{"formula": "wolframite-type MgMoO₄", "sg": "P2/c", "xc": "DFT (PBEsol)", "shear modulus (Hill average) [GPa]": 38.42, "Young's modulus (Hill average) [GPa]": 105.4, "Poisson's ratio (Hill average)": 0.372}
{"formula": "TiRu₅Al₄", "sg": "P4/mmm", "xc": "PET-OMAD-S (machine-learned potential)", "shear modulus (Hill average) [GPa]": 100.1, "Young's modulus (Hill average) [GPa]": 258.1, "elastic constant C11 [GPa]": 321.3, "elastic constant C12 [GPa]": 148.2, "elastic constant C13 [GPa]": 146.0, "elastic constant C33 [GPa]": 318.5}
{"formula": "Mg₂ZnNiO₄", "sg": "Cmmm", "xc": "DFT (PBEsol)", "remark": "not the ground state", "shear modulus (Hill average) [GPa]": 99.76, "Young's modulus (Hill average) [GPa]": 252.4, "highest zone-centre vibration of the computed cell [cm⁻¹]": 526.3, "largest spin moment on one atom [μB]": 1.529, "energy of mixing from Mg3NiO4 and Zn3NiO4 in the Cmmm structure [meV/atom]": -10.32, "Poisson's ratio (Hill average)": 0.265}
{"formula": "ordered Cd₀.₂₅Hg₀.₇₅S₀.₅Te₀.₅", "sg": "R3m", "xc": "MACE-MPA-0+D3(BJ) (machine-learned potential)", "shear modulus (Hill average) [GPa]": 11.41, "Young's modulus (Hill average) [GPa]": 31.46, "elastic constant C11 [GPa]": 64.27, "elastic constant C12 [GPa]": 35.18, "elastic constant C13 [GPa]": 29.90, "elastic constant C33 [GPa]": 70.48}
{"formula": "ordered Cs₀.₂₅Rb₀.₂₅K₀.₅NaSe", "sg": "I4mm", "xc": "PET-OMat-S (machine-learned potential)", "shear modulus (Hill average) [GPa]": 9.48, "Young's modulus (Hill average) [GPa]": 24.33, "highest zone-centre vibration of the computed cell [cm⁻¹]": 200.9, "energy of mixing from RbKNa2Se2 and CsKNa2Se2 in the P4mm structure [meV/atom]": 0.962, "Poisson's ratio (Hill average)": 0.283, "longitudinal speed of sound in a polycrystal [km/s]": 3.196}
{"formula": "Sr3Ti2O6", "sg": "I4/mmm", "xc": "SevenNet-0 (machine-learned potential)", "shear modulus (Hill average) [GPa]": 54.00, "Young's modulus (Hill average) [GPa]": 139.1, "elastic constant C11 [GPa]": 207.4, "elastic constant C12 [GPa]": 91.27, "elastic constant C13 [GPa]": 65.69, "elastic constant C33 [GPa]": 146.8}
{"formula": "VPt₁₂Zn₃", "sg": "P4/mmm", "xc": "PET-OMat-S (machine-learned potential)", "shear modulus (Hill average) [GPa]": 70.74, "Young's modulus (Hill average) [GPa]": 190.6, "elastic constant C11 [GPa]": 275.4, "elastic constant C12 [GPa]": 176.1, "elastic constant C13 [GPa]": 175.4, "elastic constant C33 [GPa]": 262.9}
{"formula": "ordered PbS₀.₅Se₀.₂₅Te₀.₂₅", "sg": "R3̄m", "xc": "MACE-MPA-0 (machine-learned potential)", "shear modulus (Hill average) [GPa]": 22.00, "Young's modulus (Hill average) [GPa]": 56.55, "elastic constant C11 [GPa]": 71.47, "elastic constant C12 [GPa]": 25.55, "elastic constant C13 [GPa]": 34.54, "elastic constant C33 [GPa]": 63.08}
{"formula": "HfV₂Ta₆C₆", "sg": "Immm", "xc": "PET-OMat-S (machine-learned potential)", "shear modulus (Hill average) [GPa]": 110.5, "Young's modulus (Hill average) [GPa]": 286.2, "highest zone-centre vibration of the computed cell [cm⁻¹]": 761.6, "energy of mixing from HfTa2C2 and VTa2C2 in the Immm structure [meV/atom]": 34.56, "Poisson's ratio (Hill average)": 0.295, "longitudinal speed of sound in a polycrystal [km/s]": 5.510}
{"formula": "HfSnS₄", "sg": "C2/c", "xc": "PET-OMAD-S+D3(BJ) (machine-learned potential)", "shear modulus (Hill average) [GPa]": 25.85, "Young's modulus (Hill average) [GPa]": 64.51, "Poisson's ratio (Hill average)": 0.248}
{"formula": "ZnHg₂Te₃", "sg": "Cmc2₁", "xc": "MACE-MPA-0+D3(BJ) (machine-learned potential)", "shear modulus (Hill average) [GPa]": 14.21, "Young's modulus (Hill average) [GPa]": 38.43, "highest zone-centre vibration of the computed cell [cm⁻¹]": 172.3, "energy of mixing from ZnTe and HgTe in the P63mc structure [meV/atom]": 0.575, "Poisson's ratio (Hill average)": 0.353, "longitudinal speed of sound in a polycrystal [km/s]": 2.950}
{"formula": "ordered InP₀.₂As₀.₈", "sg": "I4/mmm", "xc": "MACE-MPA-0 (machine-learned potential)", "shear modulus (Hill average) [GPa]": 27.90, "Young's modulus (Hill average) [GPa]": 73.33, "elastic constant C11 [GPa]": 103.3, "elastic constant C12 [GPa]": 61.51, "elastic constant C13 [GPa]": 35.94, "elastic constant C33 [GPa]": 119.2}
{"formula": "Y₃PSb₂", "sg": "I4/mmm", "xc": "PET-OMAD-S (machine-learned potential)", "shear modulus (Hill average) [GPa]": 41.15, "Young's modulus (Hill average) [GPa]": 103.0, "elastic constant C11 [GPa]": 118.2, "elastic constant C12 [GPa]": 67.02, "elastic constant C13 [GPa]": 19.27, "elastic constant C33 [GPa]": 173.1}
{"formula": "NaCaP", "sg": "F4̄3m", "xc": "DFT (PBEsol)", "shear modulus (Hill average) [GPa]": 24.79, "Young's modulus (Hill average) [GPa]": 61.54, "elastic constant C11 [GPa]": 79.02, "elastic constant C12 [GPa]": 19.92, "elastic constant C44 [GPa]": 22.04}
{"formula": "Ni₄Cu", "sg": "I4/mmm", "xc": "EAM (force field)", "shear modulus (Hill average) [GPa]": 81.98, "Young's modulus (Hill average) [GPa]": 211.3, "elastic constant C11 [GPa]": 301.9, "elastic constant C12 [GPa]": 65.39, "elastic constant C13 [GPa]": 135.0, "elastic constant C33 [GPa]": 227.1}
{"formula": "Pd5AgAu2", "sg": "Cmmm", "xc": "PET-MAD-S 1.6 (machine-learned potential)", "shear modulus (Hill average) [GPa]": 39.77, "Young's modulus (Hill average) [GPa]": 109.3, "highest zone-centre vibration of the computed cell [cm⁻¹]": 193.1, "energy of mixing from Pd5Ag3 and Pd5Au3 in the Cmmm structure [meV/atom]": -10.45, "Poisson's ratio (Hill average)": 0.375, "longitudinal speed of sound in a polycrystal [km/s]": 3.834}
{"formula": "PdAu4Ag3", "sg": "I4/mmm", "xc": "PET-OMat-S (machine-learned potential)", "shear modulus (Hill average) [GPa]": 24.76, "Young's modulus (Hill average) [GPa]": 69.41, "elastic constant C11 [GPa]": 137.8, "elastic constant C12 [GPa]": 101.1, "elastic constant C13 [GPa]": 110.7, "elastic constant C33 [GPa]": 136.7}
{"formula": "Ag₂MnSbSe₄", "sg": "Pmn2₁", "xc": "MACE-MPA-0 (machine-learned potential)", "shear modulus (Hill average) [GPa]": 5.42, "Young's modulus (Hill average) [GPa]": 15.56, "Poisson's ratio (Hill average)": 0.435}
{"formula": "Mo5Ag", "sg": "C2/m", "xc": "EAM (force field)", "shear modulus (Hill average) [GPa]": 100.0, "Young's modulus (Hill average) [GPa]": 256.1, "Poisson's ratio (Hill average)": 0.281, "longitudinal speed of sound in a polycrystal [km/s]": 5.706, "transverse speed of sound in a polycrystal [km/s]": 3.151, "elastic Debye temperature [K]": 413.6}
{"formula": "ordered In₀.₂Ga₀.₈P", "sg": "I4̄m2", "xc": "PET-OMat-S (machine-learned potential)", "shear modulus (Hill average) [GPa]": 43.61, "Young's modulus (Hill average) [GPa]": 108.9, "elastic constant C11 [GPa]": 137.3, "elastic constant C12 [GPa]": 26.57, "elastic constant C13 [GPa]": 52.11, "elastic constant C33 [GPa]": 113.5}
{"formula": "Hg₂ZnSTe₂", "sg": "P3m1", "xc": "Stillinger-Weber (force field)", "shear modulus (Hill average) [GPa]": 17.61, "Young's modulus (Hill average) [GPa]": 47.42, "elastic constant C11 [GPa]": 72.41, "elastic constant C12 [GPa]": 38.38, "elastic constant C13 [GPa]": 39.04, "elastic constant C33 [GPa]": 87.10}
{"formula": "CsPbI₃", "sg": "Cmcm", "xc": "DFT (r2SCAN)", "shear modulus (Hill average) [GPa]": 6.47, "Young's modulus (Hill average) [GPa]": 16.94, "Poisson's ratio (Hill average)": 0.309, "longitudinal speed of sound in a polycrystal [km/s]": 2.143, "transverse speed of sound in a polycrystal [km/s]": 1.127, "elastic Debye temperature [K]": 104.0}
{"formula": "InGa4As2Sb3", "sg": "I-4m2", "xc": "MACE-MPA-0 (machine-learned potential)", "shear modulus (Hill average) [GPa]": 24.06, "Young's modulus (Hill average) [GPa]": 61.92, "elastic constant C11 [GPa]": 84.42, "elastic constant C12 [GPa]": 18.77, "elastic constant C13 [GPa]": 39.38, "elastic constant C33 [GPa]": 71.97}
{"formula": "Sb₄CuNiC₂S₄", "sg": "Cm", "xc": "PET-OMat-S (machine-learned potential)", "shear modulus (Hill average) [GPa]": 18.97, "Young's modulus (Hill average) [GPa]": 51.61, "highest zone-centre vibration of the computed cell [cm⁻¹]": 398.4, "Poisson's ratio (Hill average)": 0.360, "longitudinal speed of sound in a polycrystal [km/s]": 3.964, "transverse speed of sound in a polycrystal [km/s]": 1.851}
{"formula": "Mg₃Zn₄Se₇", "sg": "R3m", "xc": "DFT (PBEsol)", "shear modulus (Hill average) [GPa]": 20.68, "Young's modulus (Hill average) [GPa]": 55.28, "elastic constant C11 [GPa]": 90.49, "elastic constant C12 [GPa]": 41.00}
{"formula": "LaY₃Hf₃ZrO₁₄", "sg": "R3̄m", "xc": "SevenNet-0 (machine-learned potential)", "shear modulus (Hill average) [GPa]": 83.81, "Young's modulus (Hill average) [GPa]": 215.0, "elastic constant C11 [GPa]": 283.4, "elastic constant C12 [GPa]": 112.5, "elastic constant C13 [GPa]": 110.5, "elastic constant C33 [GPa]": 251.4}
{"formula": "In2Ga3As2Sb3", "sg": "Imm2", "xc": "PET-OMAD-S+D3(BJ) (machine-learned potential)", "shear modulus (Hill average) [GPa]": 24.69, "Young's modulus (Hill average) [GPa]": 64.47, "Poisson's ratio (Hill average)": 0.305, "Vickers hardness (empirical estimate) [GPa]": 3.729, "longitudinal speed of sound in a polycrystal [km/s]": 3.907, "transverse speed of sound in a polycrystal [km/s]": 2.067}
{"formula": "Sc3Zn2Ga", "sg": "P-3m1", "xc": "PET-MAD-S 1.6 (machine-learned potential)", "shear modulus (Hill average) [GPa]": 41.93, "Young's modulus (Hill average) [GPa]": 105.8, "elastic constant C11 [GPa]": 148.2, "elastic constant C12 [GPa]": 47.74, "elastic constant C13 [GPa]": 32.07, "elastic constant C33 [GPa]": 147.9}
{"formula": "MgAg₂I₄", "sg": "I4̄2m", "xc": "hybrid DFT (HSE06)", "shear modulus (Hill average) [GPa]": 5.02, "Young's modulus (Hill average) [GPa]": 13.06, "elastic constant C11 [GPa]": 14.47, "elastic constant C12 [GPa]": 7.82, "elastic constant C13 [GPa]": 9.67, "elastic constant C33 [GPa]": 15.73}
{"formula": "Ga2GeS", "sg": "I-42d", "xc": "DFT (PBEsol)", "shear modulus (Hill average) [GPa]": 33.65, "Young's modulus (Hill average) [GPa]": 85.92, "elastic constant C11 [GPa]": 92.20, "elastic constant C12 [GPa]": 52.41, "elastic constant C13 [GPa]": 47.81}
{"formula": "Sr₄Mg₄GaSiSn₂", "sg": "Pm", "xc": "PET-OMAD-S (machine-learned potential)", "shear modulus (Hill average) [GPa]": 23.53, "Young's modulus (Hill average) [GPa]": 57.71, "highest zone-centre vibration of the computed cell [cm⁻¹]": 250.7, "energy of mixing from Sr2Mg2SiSn and Sr2Mg2GaSn in the P21/m structure [meV/atom]": 2.272, "Poisson's ratio (Hill average)": 0.226, "longitudinal speed of sound in a polycrystal [km/s]": 4.125}
{"formula": "ZnCd3SSe2Te", "sg": "Amm2", "xc": "Stillinger-Weber (force field)", "shear modulus (Hill average) [GPa]": 29.29, "Young's modulus (Hill average) [GPa]": 75.16, "highest zone-centre vibration of the computed cell [cm⁻¹]": 390.7, "energy of mixing from Cd4SSe2Te and Zn4SSe2Te in the Amm2 structure [meV/atom]": 42.35, "Poisson's ratio (Hill average)": 0.283, "longitudinal speed of sound in a polycrystal [km/s]": 4.177}